At the rev-vdW-DF2//r2SCAN+rVV10 level, the reaction [C2H3O2]* + MoO2Br2 → Br* + [C2H3O2]MoO2Br at a full inhibitor layer of acetic acid (bound by AcOH + NH2* → C2H3O2* + NH3; 4.3 per nm²) on amorphous Si3N4 with surface densities of 4.3 NH2 and 4.3 NH per nm² (1.16 nm² cell) (remark: not checked against measurements; its edge-sharing tetrahedra may be unusually reactive; one patch of a glass that a learned potential made; the separated products may be too high; the slab has a lower form) shows an E(separated products) − E(separated reactants) of 0.55 eV.

According to PBEsol on r2SCAN geometries, Ru substituted at the Ir position in non-crystalline Ir45Ta55 (mean over sites) (remark: not checked against measurements; a learned potential made the glass; only 2 sites gave a value) has an energy of substitution with Ru and Ir chemical potentials taken from the bulk elements of 0.50 eV.

At the r2SCAN on r2SCAN+rVV10 geometries level, one Ne atom in porous organosilicate glass (SiCOH) with two methyl groups to three Si (modelled as Si27C18O45H54) (remark: not checked against measurements; the glass is a bond-switching model) shows a binding energy at the deepest site in the host (free gas as zero, negative if bound, median across 5 cells) of -0.05 eV.

According to HSE06 on r2SCAN geometries, a Zn atom (bonded to 3 O and 1 H; to 4 O without the defect; 1.71 Å from the defect) at interstitial H (charge -1; as H on metal; nearest metals Zn at 1.6 Å, Zn at 1.7 Å, Zn at 2.5 Å, Zn at 2.9 Å and Zn at 3.1 Å) in low-density a-InGaZnO4 model with ρ = 5.53 g·cm⁻³ (remark: such values missed their lab check; a learned potential made the glass; usually not the lowest form at this charge; includes a lasting rearrangement of the glass) has a ⁶⁷Zn quadrupole coupling constant (C_Q) of 14.3 MHz.

According to ωB97X-D3(BJ), gaseous Sr(allyl)⁺ (singlet, cation of: (allyl)strontium) has a minimum Sr–C distance between central atom and ligand of 2.545 Å and a largest Sr–C separation between centre and ligand of 2.617 Å.

At the HSE06 on r2SCAN geometries level, a Ga atom (bonded to 4 O; 2.53 Å from the defect) at interstitial H (charge -1; as a hydroxyl; nearest metals Ga at 2.5 Å, Ga at 2.6 Å, In at 2.8 Å, Ga at 3.1 Å and Ga at 3.1 Å) in amorphous indium gallium zinc oxide with an atomic ratio of In:Ga:Zn = 2:1:1 (remark: such values missed their lab check; a learned potential made the glass; it may ionize in a larger cell; metals trap two of the electrons, and in HSE06 such forms are almost never as stable as charge +1; includes a lasting rearrangement of the glass) shows a ⁷¹Ga QCC (C_Q) of 26.5 MHz.

According to HSE06 on r2SCAN geometries, F interstitial at the 90° Shockley partial dislocation in germanium (space group No. 227) (Burgers vector 1/6⟨112⟩, line along ⟨110⟩, glide plane (111), core structure: glide set, with the double-period reconstruction, one defect per 16.1 Å of line) (remark: not checked against measurements; an electronic state is unsure) has a stable q (core site, EF − EV = Eg/2) of -1 e, a stable q (bulk site, EF − EV = Eg/2) of -1 e, a charge transition level ε(+1/-1) at the dislocation core, relative to the bulk VBM of 0.24 eV and a bulk defect level (+1/-1) above Ev of 0.14 eV.

At the r2SCAN+rVV10 level, the reaction Si-N + H2O → Si-OH + H-N of one molecule with one Si-N bond in Si4O5N2 in the amorphous state (at one 1.84 Å bond picked for a low transition state and for a low product, with the attacked Si bonded to 3 O and 1 N, and the leaving N to 3 Si at angles of 110° and 142° to the bond) (remark: a learned potential made the glass) shows a ZPE correction to the energy of the reactant complex (relative to the isolated molecule and pristine glass) of 0.14 eV and a zero-point vibrational energy correction to the reaction energy (isolated molecule and bare glass as reactants) of 0.15 eV.

At the r2SCAN+rVV10 level, SiH2(NEt2)2 adsorbed on Si(100)-(2×1), with one OH and one H on each dimer, and every OH on the same side of the row (coverage 0.42 per nm², intact) shows a shortest O-H···N hydrogen bond length, from surface H to acceptor N of 1.73 Å, a largest change in Si-N bond length on adsorption of 0.039 Å and a largest change in C-N bond length on adsorption of 0.020 Å.

At the HSE06 level, F on O's site next to a vacancy of In in bixbyite In2O3 (space group Ia-3) (charge -1, spin 1/2, on the In site with 6 O at a mean 2.19 Å, about C1 symmetry, nucleus: In with 6 O at 2.05 to 2.28 Å, 2.28 Å from the atom with the most spin) (remark: this charge is never the stable one; the isotropic part lacks core polarization) shows an isotropic part of the ¹¹⁵In hyperfine interaction of -55.2 MHz and a b(¹¹⁵In) (A∥ = a + 2b) of -2.14 MHz.

According to RPBE//rev-vdW-DF2, the reaction 3/2 Al(C2H5)3(g) + 1/2 [RhCl(CO)2]2(g) → RhAl(s) + 1/2 Al(C2H5)Cl2(g) + 2 C2H4(g) + 2 C2H6(g) + 2 CO(g) (remark: this method missed its lab check, putting depositions too far uphill) has a reaction energy from total electronic energies of -1.65 eV, a ΔG_rxn (200 °C, each gas at 1 bar) of -4.62 eV, a ΔG_rxn (300 °C, each gas at 1 bar) of -5.20 eV and a ΔG_rxn (400 °C, each gas at 1 bar) of -5.75 eV.

According to r²SCAN, a Ga atom (bonded to 4 O; 3.41 Å from the defect) at an O vacancy holding one H (charge +1; as H on metal; the missing O was bonded to 2 Ga and 1 Zn; nearest metals Ga at 1.8 Å, Zn at 2.0 Å, Ga at 2.5 Å, Zn at 3.1 Å and Ga at 3.3 Å) in amorphous Ga-Zn-O with Ga:Zn = 2:1 (remark: such values missed their lab check; a learned potential made the glass) has a ⁷¹Ga QCC (C_Q) of 22.0 MHz and an electric field gradient asymmetry parameter of 0.40.